compound  case  theory  shortest N–Ru bond length between adsorbate and surface [Å]  nitrogen–hydrogen bond length in the adsorbate [Å]
NH$_{3}$* on Ru(10$\bar{1}$5) bearing 2.4 pre-adsorbed N,N′-dimethylacetamidinate (Me-amd) ligands per nm²  1.69 nm² cell, Me-amd: N,N'-dimethylacetamidinate  rev-vdW-DF2  2.21  1.03